Relaxed structures from a DFT study of an ordered monolayer of the sulfonic acid C18H38O3S (R-SO3H → RSO3* + ½ H2, R = octadecyl) on bare W(110)

They can include metastable forms, forms that only their symmetry keeps from distorting, and reference structures, such as a clean host or a free molecule. Many lattices were held, and may come from another functional. Learned potentials proposed many of the starting structures, and made any amorphous part.

A slab (18 C, 37 H, 3 O, 1 S and 12 W atoms), relaxed in rev-vdW-DF2 with the first 6 atoms held:
71
Lattice="0.9126 5.1624 0 -3.6504 2.5812 0 0 0 54" pbc="T T F"
W -1.825 1.291 1
W -2.738 3.872 1
W 0 3.872 1
W 0 0 3.235
W -0.913 2.581 3.235
W -1.825 5.162 3.235
W -1.826 1.291 5.49
W -2.738 3.873 5.479
W -0.003 3.87 5.48
W -0.009 0.006 7.667
W -0.917 2.572 7.698
W -1.82 5.17 7.695
O -1.114 2.344 9.928
O -1.664 5.419 9.897
O -2.659 7.674 9.922
S -1.488 6.848 10.292
H -2.73 5.044 12.137
C -1.461 6.78 12.075
H -1.416 1.129 12.319
H -2.326 2.666 12.416
H 0.062 3.974 12.427
C -2.65 6.017 12.655
C -2.487 5.809 14.163
H -0.028 1.426 14.258
H -1.514 5.314 14.354
H -0.926 2.899 14.645
H -2.428 6.79 14.676
C 0.049 2.394 14.793
C 0.269 2.127 16.282
H -2.406 4.199 16.42
H -0.022 5.492 16.374
H -1.808 1.802 16.809
H 0.358 3.091 16.821
C -0.834 1.286 16.926
C -0.588 0.989 18.405
H -3.264 3.054 18.517
H -0.887 4.359 18.483
H -0.486 1.942 18.96
C -0.774 5.305 19.049
H -1.746 5.829 18.952
C -0.513 4.985 20.52
H -1.746 3.205 20.599
H 0.454 4.452 20.614
H -2.583 4.684 21.08
H -0.389 5.929 21.086
C -1.617 4.148 21.168
C -1.35 3.82 22.637
H -2.58 2.039 22.715
H -0.382 3.288 22.724
H -3.417 3.515 23.202
H -1.224 4.762 23.206
C -2.45 2.98 23.285
H -1.211 2.114 24.834
C -2.177 2.649 24.752
H -2.498 6.033 24.834
H -2.045 3.59 25.322
H 0.32 4.929 25.327
C -2.364 6.974 25.405
H -1.119 6.105 26.946
C -2.085 6.642 26.871
H 0.332 2.284 26.954
H -2.86 2.42 27.439
C 0.469 3.223 27.528
H -0.498 3.758 27.455
C -2.899 5.463 28.992
H -0.495 1.092 29.073
H -1.931 4.932 29.06
C -0.348 2.032 29.629
H -1.313 2.565 29.629
H -2.77 6.397 29.568
H -0.11 1.772 30.672

A slab (18 C, 37 H, 3 O, 1 S and 12 W atoms), relaxed in rev-vdW-DF2 with the first 6 atoms held:
71
Lattice="0.9126 5.1624 0 -3.6504 2.5812 0 0 0 54" pbc="T T F"
W -1.825 1.291 1
W -2.738 3.872 1
W 0 3.872 1
W 0 0 3.235
W -0.913 2.581 3.235
W -1.825 5.162 3.235
W -2.738 3.873 5.48
W -0.002 3.871 5.478
W -0.914 6.453 5.489
W -0.917 2.571 7.694
W -1.82 5.168 7.697
W 0.904 5.167 7.667
O -1.101 2.337 9.894
O -3.558 2.521 9.93
O -1.669 5.423 9.92
S -2.387 1.692 10.292
C -2.3 1.669 12.073
H -1.08 3.437 12.16
H -0.601 6.091 12.299
H -2.354 6.427 12.42
H -2.791 3.746 12.451
C -1.973 3.035 12.671
C -1.726 2.931 14.178
H -0.441 4.667 14.295
H -0.929 2.184 14.362
H -2.629 2.534 14.684
H -2.132 5 14.691
C -1.322 4.255 14.827
C -0.992 4.117 16.313
H -0.619 0.693 16.419
H -0.184 3.369 16.437
H -1.868 3.702 16.85
H -1.383 6.173 16.876
C -0.567 5.429 16.973
C -0.19 5.275 18.447
H 0.173 1.859 18.539
H 0.627 4.532 18.539
H -1.496 2.161 19.031
H -1.046 4.845 19.004
C -0.673 1.422 19.107
C -0.267 1.263 20.573
H -3.094 3.106 20.647
H -2.645 5.594 20.658
H -1.111 0.825 21.142
C 0.166 2.573 21.232
H -0.66 3.309 21.165
C -3.067 4.991 22.694
H -2.243 4.253 22.76
H -1.793 6.741 22.777
H -0.255 1.97 23.269
H 0.194 4.454 23.293
C -2.63 6.299 23.354
C -2.206 6.131 24.814
H -1.844 2.717 24.905
H -1.38 5.394 24.874
H -3.508 3.011 25.417
H -3.043 5.687 25.389
C -2.683 2.274 25.478
C -2.265 2.101 26.939
H -1.439 1.366 26.999
H -0.993 3.85 27.04
H -2.658 4.142 27.546
H -2.19 6.816 27.509
C -1.833 3.405 27.609
H -0.594 2.497 29.13
C -1.418 3.233 29.071
H -0.142 5.001 29.183
H -2.256 2.791 29.64
C -0.987 4.544 29.726
H -1.81 5.278 29.727
H -0.672 4.393 30.771

A slab (18 C, 37 H, 3 O, 1 S and 12 W atoms), relaxed in rev-vdW-DF2 with the first 6 atoms held:
71
Lattice="0.9126 5.1624 0 -3.6504 2.5812 0 0 0 54" pbc="T T F"
W -1.825 1.291 1
W -2.738 3.872 1
W 0 3.872 1
W 0 0 3.235
W -0.913 2.581 3.235
W -1.825 5.162 3.235
W -1.823 1.292 5.478
W -2.739 3.869 5.478
W 0.001 3.871 5.491
W -0.908 2.59 7.697
W -1.817 5.157 7.665
W 0.906 5.157 7.697
O -0.711 2.819 9.93
O 0.761 4.901 9.924
O -1.903 5.224 9.891
S 0.582 3.466 10.291
H -2.493 3.953 12.107
C -3.026 6.046 12.074
H -2.055 6.508 12.32
H -0.178 4.145 12.406
H -0.53 1.687 12.507
C -3.153 4.643 12.665
C -2.793 4.646 14.153
H -2.224 2.561 14.259
H -1.764 5.043 14.274
H -0.251 0.291 14.724
H 0.201 2.771 14.698
C -2.871 3.27 14.813
C -2.454 3.292 16.283
H -1.424 3.695 16.362
H -0.968 6.369 16.394
H -3.095 4.003 16.839
H -2.63 6.687 16.902
C -2.509 1.923 16.96
C -2.058 1.952 18.419
H -1.023 2.347 18.474
H -0.581 5.027 18.538
H -2.682 2.672 18.984
H -2.237 5.357 19.056
C -1.201 5.75 19.104
H -0.617 1.01 20.609
C -0.741 5.783 20.561
H -0.187 3.693 20.685
H -1.359 6.509 21.125
H -1.841 4.034 21.206
C -0.802 4.421 21.25
C -0.338 4.455 22.706
H 0.208 2.364 22.835
H 0.701 4.839 22.751
H -0.951 5.185 23.271
H -1.446 2.712 23.35
C -0.406 3.094 23.397
C 0.053 3.131 24.854
H -2.558 6.095 24.902
H -3.056 3.618 24.99
H -0.561 3.862 25.415
H -1.058 1.392 25.506
C -0.017 1.772 25.55
C -3.207 4.397 27.007
H -2.165 4.775 27.05
H -2.682 2.301 27.156
H -0.166 2.556 27.561
C -3.284 3.045 27.714
H 0.235 5.254 27.679
C -2.813 3.091 29.168
H -1.768 3.456 29.198
H -1.396 6.137 29.341
H -3.41 3.84 29.722
H 0.615 3.957 29.895
C -1.993 6.899 29.869
H -1.632 6.951 30.907

A slab (36 C, 74 H, 6 O, 2 S and 28 W atoms), relaxed in rev-vdW-DF2 with the first 14 atoms held:
146
Lattice="-9.1259 2.5812 0 -0.9126 -5.1624 0 0 0 54" pbc="T T F"
W -2.738 -3.872 1
W -9.126 -1.291 1
W -6.388 -1.291 1
W -3.65 -1.291 1
W -0.913 -1.291 1
W -7.301 1.291 1
W -4.563 1.291 1
W -7.301 -2.581 3.235
W -4.563 -2.581 3.235
W -1.825 -2.581 3.235
W -8.213 0 3.235
W -5.476 0 3.235
W -2.738 0 3.235
W 0 0 3.235
W -2.737 -3.872 5.49
W -9.127 -1.289 5.501
W -6.387 -1.293 5.483
W -3.641 -1.302 5.484
W -0.912 -1.29 5.496
W -7.31 1.299 5.473
W -4.563 1.286 5.479
W -5.49 0.004 7.599
W -10.032 -2.575 7.702
W -7.264 -2.621 7.687
W -4.556 -2.554 7.711
W -1.82 -2.573 7.697
W -8.217 -0.019 7.7
W -2.758 0.015 7.687
O -7.353 -2.599 9.924
O -9.823 -2.375 9.935
O -8.334 -0.327 9.909
O -2.969 -0.148 9.889
O -1.965 -2.416 10.009
O -4.429 -2.191 9.965
S -8.518 -1.757 10.302
S -3.13 -1.564 10.343
H -6.87 -0.307 11.906
H -1.718 0.18 11.971
C -8.519 -1.689 12.076
C -3.201 -1.378 12.126
H -9.393 -1.062 12.315
H -4.144 -0.826 12.282
H -8.71 -2.714 12.435
H -3.317 -2.39 12.549
C -7.223 -1.08 12.613
H -6.437 -1.855 12.653
C -2.007 -0.603 12.694
H -1.133 -1.276 12.783
H -5.826 0.968 13.728
H -1.722 -3.6 13.876
H -8.276 0.287 13.898
H -3.201 0.721 13.913
C -7.443 -0.441 13.981
C -2.335 0.043 14.047
C -6.213 0.286 14.513
C -2.079 -4.323 14.634
H -7.779 -1.198 14.716
H -5.401 -0.44 14.713
H -1.225 -5.003 14.825
H -2.663 -0.726 14.774
H -5.813 -2.659 15.515
H -7.334 1.801 15.56
H -3.254 -2.859 15.708
H -0.834 -2.097 15.679
C -6.514 1.088 15.775
C -2.417 -3.554 15.915
C -6.225 -3.308 16.315
C -1.23 -2.761 16.471
H -6.905 0.413 16.56
H -4.503 1.144 16.572
H -2.79 -4.254 16.687
H -9.531 -0.878 16.715
H -7.371 -1.745 17.269
H -4.94 -1.051 17.285
C -6.563 -2.457 17.535
H -2.382 -1.216 17.456
H -9.081 2.084 17.45
C -1.566 -1.922 17.706
C -5.369 -1.687 18.086
H -6.984 -3.103 18.329
C -0.37 -1.14 18.252
H -4.569 -2.4 18.364
H -1.97 -2.578 18.502
H -8.685 0.734 18.516
H -6.516 -0.104 19.011
H -4.083 0.577 19.042
H -2.423 -4.728 19.204
H -9.119 -1.448 19.213
C -5.716 -0.819 19.291
C -0.704 -0.276 19.47
C -4.519 -0.051 19.844
C -9.543 -2.081 20.016
H -6.148 -1.452 20.09
H -3.724 -0.768 20.128
H -8.74 -2.793 20.292
H -1.122 -0.916 20.271
H -4.137 -2.946 20.797
H -5.659 1.541 20.762
H -1.558 -3.078 20.951
H -8.257 0.201 20.972
C -4.862 0.825 21.046
C -0.755 -3.789 21.225
C -4.576 -3.572 21.599
C -8.683 -0.432 21.774
H -5.298 0.197 21.846
H -3.783 -4.29 21.886
H -1.179 -4.422 22.029
H -7.88 -1.143 22.053
H -5.714 -1.974 22.51
H -3.279 -1.303 22.572
H -0.7 -1.428 22.706
H -7.402 1.853 22.744
C -4.922 -2.694 22.799
C -9.025 0.44 22.982
C -3.727 -1.933 23.367
C -7.829 1.212 23.538
H -5.367 -3.321 23.595
H -2.938 -2.653 23.658
H -9.454 -0.194 23.782
H -7.027 0.498 23.811
H -4.875 -0.34 24.272
H -2.447 0.338 24.381
H -9.883 -2.374 24.486
H -7.468 -1.668 24.551
C -4.088 -1.062 24.568
C -8.173 2.069 24.756
C -2.903 -0.304 25.161
C -7.89 -2.334 25.328
H -4.544 -1.695 25.352
H -2.116 -1.024 25.456
H -8.607 1.425 25.546
H -7.085 -3.054 25.575
H -4.975 -3.885 26.066
H -2.515 -3.223 26.204
H -9.028 -0.792 26.329
H -6.588 -0.084 26.399
C -3.28 0.556 26.368
C -8.227 -1.514 26.574
C -3.002 -3.859 26.963
C -7.02 -0.772 27.144
H -3.742 -0.086 27.14
H -2.241 -4.562 27.339
H -8.65 -2.185 27.344
H -6.225 -1.477 27.44
H -3.303 -3.21 27.801
H -7.288 -0.179 28.033

A slab (36 C, 74 H, 6 O, 2 S and 28 W atoms), relaxed in rev-vdW-DF2 with the first 14 atoms held:
146
Lattice="4.563 10.3248 0 -3.6504 2.5812 0 0 0 54" pbc="T T F"
W -1.825 1.291 1
W -2.738 3.872 1
W 0 3.872 1
W -0.913 6.453 1
W 1.825 6.453 1
W 0.913 9.034 1
W 3.65 9.034 1
W 0 0 3.235
W -0.913 2.581 3.235
W -1.825 5.162 3.235
W 0.913 5.162 3.235
W 0 7.744 3.235
W 2.738 7.744 3.235
W 1.825 10.325 3.235
W -1.824 1.292 5.5
W -2.736 3.873 5.484
W 0 3.87 5.491
W -0.912 6.453 5.503
W 1.827 6.455 5.493
W 0.911 9.035 5.452
W 3.649 9.028 5.489
W 2.736 7.744 7.609
W -3.636 2.574 7.67
W -0.92 2.571 7.708
W -1.82 5.177 7.707
W 0.919 5.16 7.684
W 0.009 7.764 7.722
W 1.811 10.31 7.715
O 0.818 5.23 9.925
O -1.637 5.414 9.928
O -0.157 7.487 9.943
O 4.495 10.357 9.868
O 2.037 10.535 9.918
O -1.057 2.278 10.005
S -0.349 6.056 10.316
S 3.333 11.162 10.317
H 3.836 8.868 11.838
C -0.363 6.064 12.1
C 3.349 10.959 12.092
H 0.08 3.955 12.203
H 2.129 9.177 12.151
H -0.233 1.016 12.421
H -1.629 4.342 12.364
H 0.625 6.463 12.39
H -1.136 6.796 12.39
C 3.148 9.481 12.449
H 2.559 11.611 12.5
C -0.62 4.673 12.669
H 0.231 9.693 13.656
C 3.377 9.199 13.935
H 2.177 7.4 14.022
H -0.031 2.528 14.243
C -0.479 4.635 14.193
H 0.748 12.103 14.222
C 3.205 7.719 14.288
H -1.743 2.904 14.47
H 0.537 4.973 14.479
H 2.686 9.808 14.55
C -0.721 3.233 14.747
H -1.182 5.354 14.66
H 0.367 7.917 15.509
C -0.185 9.997 15.764
H 2.304 5.591 15.866
H 0.835 10.339 16.031
C -0.327 8.519 16.129
H -0.056 0.993 16.152
C -0.542 3.094 16.258
H -1.766 1.322 16.45
H 2.776 8.016 16.39
H 0.474 3.435 16.541
C -0.743 1.651 16.721
H -1.248 3.764 16.787
H 0.504 6.158 17.38
C -0.065 8.236 17.61
H -1.212 6.403 17.722
H 0.951 8.591 17.875
C -0.198 6.761 17.99
H 0.922 12.243 18.013
C -0.522 1.424 18.215
H -0.762 8.837 18.226
H 2.857 9.943 18.333
H 0.495 1.767 18.493
C 3.876 10.282 18.612
H -1.224 2.051 18.799
H 0.627 4.416 19.254
C 0.056 6.493 19.474
H -1.09 4.66 19.587
H 1.069 6.85 19.744
C -0.077 5.019 19.86
H 1.015 10.513 19.856
H -0.646 7.097 20.082
C 4.108 10.01 20.096
H 2.947 8.187 20.182
H -3.092 2.615 20.38
C 0.311 11.115 20.464
H 3.403 10.613 20.7
H 0.742 2.674 21.113
C 0.17 4.749 21.344
H -0.975 2.916 21.447
H 1.182 5.107 21.619
C 0.038 3.274 21.722
H 1.112 8.754 21.698
C 0.548 10.831 21.946
H -0.535 5.35 21.951
H -0.605 9.003 22.036
H 1.56 11.184 22.229
C 0.41 9.354 22.311
H 3.492 8.847 22.555
H -2.811 3.498 22.972
C 0.284 2.998 23.204
H -0.876 1.174 23.312
H 1.299 3.347 23.479
C 0.141 1.523 23.582
H 1.221 6.995 23.556
H -0.416 3.603 23.813
C 0.659 9.074 23.792
H -0.494 7.247 23.901
H 1.674 9.428 24.064
C 0.523 7.599 24.168
H -0.041 9.676 24.403
H 1.821 12.065 24.847
C 0.391 1.251 25.065
H 3.765 9.773 25.198
H -2.237 4.167 25.33
H 1.316 5.242 25.425
C 1.139 12.689 25.457
C 0.78 7.329 25.65
H -0.296 1.872 25.672
H -0.393 5.518 25.78
H 1.8 7.674 25.911
C 0.629 5.859 26.038
H 0.09 7.943 26.26
H 1.866 10.301 26.737
C 1.398 12.423 26.94
H 0.166 10.633 27.138
H -2.135 2.415 27.19
H 1.358 3.468 27.308
C 1.204 10.957 27.326
H -0.183 0.155 27.548
C 0.893 5.59 27.52
H -0.341 3.804 27.706
H 1.923 5.908 27.77
C 0.697 4.123 27.899
H 0.223 6.225 28.13
H 1.419 10.783 28.392
H 0.909 3.943 28.964

A slab (36 C, 74 H, 6 O, 2 S and 28 W atoms), relaxed in rev-vdW-DF2 with the first 14 atoms held:
146
Lattice="-9.1259 2.5812 0 -0.9126 -5.1624 0 0 0 54" pbc="T T F"
W -2.738 -3.872 1
W -9.126 -1.291 1
W -6.388 -1.291 1
W -3.65 -1.291 1
W -0.913 -1.291 1
W -7.301 1.291 1
W -4.563 1.291 1
W -7.301 -2.581 3.235
W -4.563 -2.581 3.235
W -1.825 -2.581 3.235
W -8.213 0 3.235
W -5.476 0 3.235
W -2.738 0 3.235
W 0 0 3.235
W -2.734 -3.875 5.497
W -9.137 -1.279 5.478
W -6.392 -1.291 5.48
W -3.64 -1.307 5.491
W -0.908 -1.289 5.512
W -7.314 1.301 5.48
W -4.554 1.28 5.471
W -7.289 -2.579 7.605
W -5.485 0.028 7.604
W -4.579 -2.555 7.725
W -1.806 -2.614 7.703
W -8.186 -0.016 7.733
W -2.769 0.005 7.687
W -9.117 2.569 7.744
O -1.964 -2.458 9.91
O -2.947 -0.185 9.85
O -8.139 0.042 9.875
O -9.077 2.333 9.925
O -4.405 -2.212 9.982
H -7.313 -2.668 10.323
S -3.093 -1.589 10.35
S -8.393 1.26 10.723
C -7.72 -3.213 11.199
H -6.142 1.096 11.415
O -9.084 0.914 11.947
H -8.701 -1.541 12.139
C -3.016 -1.426 12.139
H -6.266 -0.983 12.099
H -1.488 0.09 12.069
H -3.119 0.732 12.292
C -7.95 -2.307 12.4
H -2.374 -2.262 12.456
H -4.043 -1.594 12.495
C -2.436 -0.081 12.595
C -6.693 -1.612 12.904
H -8.377 -2.911 13.218
H -5.921 -2.37 13.154
H -1.666 -3.613 13.791
H -7.812 -0.05 13.871
H -5.362 0.607 13.917
C -7.015 -0.769 14.135
C -2.204 -0.052 14.121
H -2.074 -1.082 14.499
H -1.009 -5.007 14.628
C -1.907 -4.366 14.563
H -3.11 0.333 14.616
C -5.818 -0.023 14.708
H -7.442 -1.426 14.918
H -5.037 -0.749 15.008
H -0.536 -2.217 15.626
H -6.977 1.566 15.604
H -5.461 -2.913 15.688
H -2.995 -2.954 15.776
C -2.142 -3.651 15.896
C -6.183 0.852 15.904
C -0.936 -2.873 16.424
C -5.912 -3.541 16.482
H -2.466 -4.383 16.661
H -9.242 -0.995 16.67
H -6.633 0.222 16.695
H -4.209 0.908 16.788
H -7.078 -1.951 17.371
H -2.091 -1.323 17.389
H -8.785 1.973 17.425
H -4.65 -1.262 17.464
C -6.285 -2.665 17.673
C -1.278 -2.028 17.653
C -9.222 1.338 18.221
C -5.103 -1.894 18.254
H -1.697 -2.681 18.444
H -6.736 -3.293 18.465
H -8.418 0.636 18.519
H -4.31 -2.607 18.557
H -6.274 -0.308 19.141
H -1.275 0.336 19.118
H -8.889 -1.535 19.221
H -3.84 0.371 19.258
C -5.484 -1.023 19.448
C -0.476 -0.371 19.418
C -9.341 -2.17 20.007
C -4.308 -0.254 20.044
H -5.943 -1.655 20.232
H -0.924 -1.006 20.207
H -8.545 -2.877 20.316
H -3.524 -0.969 20.364
H -1.402 -3.172 20.894
H -5.484 1.345 20.902
H -8.104 0.115 21.014
H -3.96 -3.153 21.054
C -9.732 -1.299 21.201
C -4.705 0.627 21.227
C -4.444 -3.771 21.836
C -8.561 -0.519 21.798
H -1.061 -4.516 21.986
H -5.18 0.003 22.007
H -7.769 -1.228 22.11
H -2.758 0.67 22.169
H -5.605 -2.15 22.675
H -0.624 -1.521 22.679
H -7.331 1.771 22.822
H -3.155 -1.539 22.859
C -4.844 -2.882 23.012
C -8.958 0.35 22.99
C -3.663 -2.143 23.637
C -7.791 1.127 23.597
H -5.343 -3.497 23.785
H -9.419 -0.286 23.771
H -6.998 0.417 23.905
H -2.912 -2.882 23.98
H -9.903 -2.471 24.488
H -4.779 -0.481 24.461
H -7.5 -1.738 24.669
H -2.326 0.054 24.676
C -4.051 -1.24 24.807
C -8.198 1.981 24.797
C -7.955 -2.406 25.426
C -2.852 -0.54 25.447
H -4.579 -1.836 25.575
H -8.662 1.333 25.565
H -7.156 -3.114 25.722
H -2.126 -1.304 25.785
H -4.871 -4.031 26.307
H -9.174 -0.877 26.349
C -8.376 -1.585 26.646
H -6.747 -0.135 26.552
C -3.236 0.36 26.621
H -3.27 -4.287 27.045
C -7.215 -0.819 27.279
H -8.831 -2.259 27.395
H -3.708 -0.222 27.43
H -6.431 -1.51 27.631
H -7.544 -0.219 28.142

A slab (18 C, 37 H, 3 O, 1 S and 16 W atoms), relaxed in rev-vdW-DF2 with the first 8 atoms held:
75
Lattice="-5.4756 0 0 -0.9126 -5.1624 0 0 0 54" pbc="T T F"
W -5.476 -3.872 1
W -2.738 -3.872 1
W -3.65 -1.291 1
W -0.913 -1.291 1
W -4.563 -2.581 3.235
W -1.825 -2.581 3.235
W -2.738 0 3.235
W 0 0 3.235
W -5.477 -3.875 5.486
W -2.747 -3.861 5.486
W -3.64 -1.3 5.493
W -0.913 -1.294 5.495
W -0.924 -5.153 7.603
W -4.561 -2.56 7.72
W -1.788 -2.612 7.715
W -2.75 -0.001 7.7
O -4.401 -2.251 9.932
O -2.892 -0.232 9.904
O -1.934 -2.511 10.027
S -3.097 -1.648 10.343
H -5.287 -4.849 11.734
C -3.238 -1.481 12.117
H -5.347 -1.045 12.316
H -2.263 -1.085 12.445
H -3.372 -2.495 12.529
C -4.385 -0.522 12.457
H -0.66 -3.252 13.307
C -5.189 -5.107 13.869
H -4.174 -4.682 14.007
H -1.764 -4.42 14.041
C -0.741 -4.002 14.119
H -4.379 -0.741 14.631
H -1.458 -1.434 14.869
C -6.045 -3.312 15.471
H -5.01 -2.923 15.549
H -2.59 -2.55 15.642
C -1.552 -2.164 15.697
H -6.149 -4.053 16.286
H -3.138 -4.726 16.422
C -1.346 -1.444 17.03
H -0.306 -1.064 17.079
H -3.357 -0.665 17.212
C -2.316 -0.286 17.255
H -1.438 -2.17 17.86
H -3.904 -2.849 17.971
C -3.01 -4.724 18.582
H -1.97 -4.342 18.623
H -5.022 -3.952 18.778
C -3.983 -3.568 18.81
H -2.183 -0.284 19.417
H -4.66 -0.964 19.523
C -3.756 -2.834 20.131
H -2.717 -2.448 20.161
H -5.77 -2.07 20.337
C -4.732 -1.682 20.362
H -3.831 -3.553 20.969
H -0.841 -4.235 21.088
C -4.499 -0.948 21.682
H -3.461 -0.559 21.706
C -0.913 -4.96 21.922
H -1.038 -0.187 21.892
H -4.567 -1.667 22.52
H -1.594 -2.358 22.673
C -6.16 -4.236 23.248
H -5.124 -3.842 23.277
H -2.702 -3.486 23.458
C -1.667 -3.094 23.497
H -6.227 -4.963 24.08
H -2.399 -0.501 24.272
C -1.449 -2.384 24.833
H -0.418 -1.986 24.867
H -3.481 -1.641 25.1
C -2.448 -1.254 25.076
H -1.515 -3.124 25.652
H -2.262 -0.739 26.032

A slab (18 C, 37 H, 3 O, 1 S and 16 W atoms), relaxed in rev-vdW-DF2 with the first 8 atoms held:
75
Lattice="5.4756 0 0 -1.8252 5.1624 0 0 0 54" pbc="T T F"
W 0.913 1.291 1
W 3.65 1.291 1
W 0 3.872 1
W 2.738 3.872 1
W 0 0 3.235
W 2.738 0 3.235
W -0.913 2.581 3.235
W 1.825 2.581 3.235
W 0.901 1.3 5.489
W 3.651 1.292 5.499
W -0.001 3.872 5.499
W 2.749 3.864 5.47
W 0.933 5.151 7.594
W 0.013 0.01 7.709
W 1.82 2.572 7.71
W 4.527 2.606 7.725
O 0.223 0.248 9.916
O 1.652 2.324 9.936
O -0.818 2.497 10.004
S 0.371 1.674 10.339
H 2.15 0.196 11.696
C 0.497 1.534 12.114
H 5.126 0.892 12.405
C 1.85 0.91 12.486
H 2.62 1.701 12.492
H 0.35 2.54 12.536
H 1.773 4.203 13.355
H -0.746 4.501 13.747
C 1.81 0.168 13.822
C 1.353 4.769 14.212
H 3.88 0.446 14.391
H 1.437 0.831 14.627
H 3.11 2.751 14.957
H 0.62 3.028 15.267
C 1.321 3.867 15.446
C 2.696 3.311 15.82
H 3.395 4.152 15.996
H 0.904 4.429 16.305
H 4.47 1.296 16.557
H 1.978 1.561 16.876
C 2.676 2.403 17.05
C 4.055 1.853 17.42
H -0.724 2.696 17.596
H 2.262 2.963 17.912
H -1.464 5.003 18.15
H 3.345 0.099 18.473
C 4.041 0.943 18.648
C -0.055 0.395 19.015
H 0.639 1.239 19.193
H 3.626 1.5 19.511
H -0.096 3.541 19.745
H 2.887 3.802 20.066
C 3.583 4.645 20.242
C -0.513 4.096 20.609
H 0.183 4.94 20.787
H 4.994 0.038 21.106
H 1.271 2.079 21.357
H 4.252 2.341 21.659
C -0.529 3.186 21.836
C 0.848 2.639 22.216
H 1.542 3.484 22.393
H -0.949 3.743 22.697
H 2.624 0.628 22.983
H 0.126 0.892 23.267
C 0.821 1.735 23.448
C 2.193 1.185 23.839
H 2.887 2.027 24.031
H 0.396 2.295 24.302
H 2.151 4.324 24.607
H -0.37 4.6 24.875
C 2.155 0.273 25.066
C 1.704 4.885 25.445
H 4.225 0.537 25.704
H 1.73 0.833 25.92
H 1.647 4.205 26.31

A slab (18 C, 37 H, 3 O, 1 S and 16 W atoms), relaxed in rev-vdW-DF2 with the first 8 atoms held:
75
Lattice="-5.4756 0 0 -0.9126 -5.1624 0 0 0 54" pbc="T T F"
W -5.476 -3.872 1
W -2.738 -3.872 1
W -3.65 -1.291 1
W -0.913 -1.291 1
W -4.563 -2.581 3.235
W -1.825 -2.581 3.235
W -2.738 0 3.235
W 0 0 3.235
W -5.474 -3.875 5.492
W -2.725 -3.879 5.493
W -3.653 -1.294 5.484
W -0.923 -1.281 5.487
W -4.573 -2.57 7.604
W -3.65 -5.138 7.715
W -1.835 -2.581 7.704
W -5.439 -0.029 7.713
O -3.497 -4.821 9.898
O -1.032 -5.12 9.987
O -1.981 -2.828 9.973
S -2.187 -4.257 10.346
H -2.594 -0.895 11.86
C -2.342 -4.26 12.128
H -3.008 -3.405 12.323
H -1.343 -4.019 12.528
C -2.029 -0.403 12.67
H -1.222 -1.098 12.962
H -4.321 -1.764 13.379
H -4.605 -4.511 13.542
C -2.98 -0.142 13.842
C -3.775 -1.376 14.263
H -3.084 -2.18 14.58
H -3.337 -4.901 14.711
H -0.683 -2.685 14.904
H -5.451 -0.272 15.074
C -4.774 -1.092 15.385
C -5.604 -2.31 15.789
H -4.928 -3.133 16.092
H -4.23 -0.712 16.273
H -2.49 -3.626 16.455
H -1.794 -1.202 16.617
C -1.114 -2.022 16.92
C -1.937 -3.241 17.335
H -1.255 -4.057 17.643
H -0.558 -1.642 17.799
H -4.291 -4.567 17.995
H -3.613 -2.14 18.155
C -2.928 -2.954 18.463
C -3.745 -4.177 18.877
H -3.059 -4.989 19.189
H -2.378 -2.567 19.343
H -5.196 -0.34 19.542
H -5.425 -3.08 19.689
C -4.739 -3.892 20.001
C -5.555 -5.114 20.42
H -3.956 -0.764 20.728
H -4.191 -3.501 20.881
H -1.553 -1.248 21.105
H -1.744 -4.005 21.247
C -1.064 -4.823 21.552
C -0.977 -0.876 21.976
H -5.773 -1.701 22.262
H -5.981 -4.44 22.429
H -3.38 -2.125 22.68
H -3.508 -4.899 22.848
C -1.934 -0.578 23.13
C -2.788 -1.774 23.549
H -2.132 -2.62 23.829
H -1.35 -0.225 24.003
H -5.215 -3.001 24.271
H -4.379 -0.607 24.429
C -3.734 -1.46 24.709
C -4.601 -2.65 25.118
H -3.982 -3.499 25.449
H -3.139 -1.119 25.577
H -5.286 -2.391 25.942
